Q: What does revPBE give for Te (No. 221) (+3.38% [100]/[001] shear strain)?
A: The electronic density of states near the Fermi level (within about 0.2 eV) is 0.541 states/eV per atom and the mean carrier speed at the Fermi energy is 16.09 10⁵ m/s.

Task: estimate the DFT (r2SCAN) result for HfZr3C4 (Pm-3m).
Answer: electronic density of states near the Fermi level (within about 0.2 eV) 0.106 states/eV per atom

Q: What does DFT-PBE give for NbSiC₂ (No. 156) (ε_biax = -1.6% in the (0001) plane)?
A: The electronic density of states near the Fermi level (within about 0.2 eV) is 0.278 states/eV per atom, the strain energy per atom is 7.547 meV/atom and the average in-plane stress (σxx + σyy)/2 (tensile > 0) is -6.046 GPa.

Q: What does DFT-PBEsol give for ZrMg₂SiP₄ (No. 82) (P = 10 GPa)?
A: The electronic density of states near the Fermi level (within about 0.2 eV) is 0.467 states/eV per atom.

Q: What does optB86b-vdW give for AuInSe (No. 123) (remark: doubtful)?
A: The electronic density of states near the Fermi level (within about 0.2 eV) is 0.517 states/eV per atom and the mean carrier speed at the Fermi energy is 6.379 10⁵ m/s.

Task: estimate the DFT-PBEsol result for Ni₂ErSi₂ (No. 139) (ε_biax = -1.5% in the (100) plane).
Answer: electronic density of states near the Fermi level (within about 0.2 eV) 1.425 states/eV per atom, spin polarisation near the Fermi level -54.38 %, highest spin moment of any atom 2.590 μ_B and average in-plane stress (σxx + σyy)/2 (tensile > 0) -4.052 GPa

Task: estimate the r²SCAN+rVV10 result for Hf2SeTe3 (P3m1).
Answer: electronic density of states near the Fermi level (within about 0.2 eV) 0.173 states/eV per atom

Q: What does TPSS give for KP2 (Fd-3m) (remark: doubtful)?
A: The electronic density of states near the Fermi level (within about 0.2 eV) is 0.802 states/eV per atom.

Q: What does DFT (r2SCAN) give for GaAuSe₂ (No. 156)?
A: The electronic density of states near the Fermi level (within about 0.2 eV) is 0.257 states/eV per atom and the mean carrier speed at the Fermi energy is 3.418 10⁵ m/s.

Q: What does LAK give for Fe2CoPt3Ni2 (Pmmm)?
A: The electronic density of states near the Fermi level (within about 0.2 eV) is 0.336 states/eV per atom, the spin polarisation near the Fermi level is -21.74 % and the highest spin moment of any atom is 3.367 μ_B.

Q: What does DFT-PBEsol give for TaRu (P4/mmm) (+2% biaxial strain in the (001) plane)?
A: The electronic density of states near the Fermi level (within about 0.2 eV) is 1.134 states/eV per atom and the mean carrier speed at the Fermi energy is 4.251 10⁵ m/s.

Task: estimate the DFT-PBEsol result for CoBa₂HgO₄ (No. 123) (+0.75% [100] uniaxial strain).
Answer: electronic density of states near the Fermi level (within about 0.2 eV) 0.362 states/eV per atom, spin polarisation near the Fermi level -52.96 %, highest spin moment of any atom 1.607 μ_B, strain energy per atom 0.285 meV/atom and applied uniaxial stress (σ > 0 for tension) 0.778 GPa

Task: estimate the DFT (LDA) result for SnAl₂Zr (No. 25).
Answer: electronic density of states near the Fermi level (within about 0.2 eV) 0.418 states/eV per atom

Task: estimate the DFT (LDA) result for Ni₆CoMn (No. 25).
Answer: electronic density of states near the Fermi level (within about 0.2 eV) 1.266 states/eV per atom, spin polarisation near the Fermi level -46.29 % and highest spin moment of any atom 2.889 μ_B

Q: What does DFT (LDA) give for rock-salt GeC?
A: The electronic density of states near the Fermi level (within about 0.2 eV) is 0.394 states/eV per atom, the mean carrier speed at the Fermi energy is 6.790 10⁵ m/s, the Hill-averaged shear modulus GH is 118.8 GPa, the Young's modulus E in the Hill approximation is 295.6 GPa, the c11 is 300.0 GPa and the c12 is 138.2 GPa.

Task: estimate the DFT (LDA) result for FeSbTe₄ (No. 10).
Answer: electronic density of states near the Fermi level (within about 0.2 eV) 0.620 states/eV per atom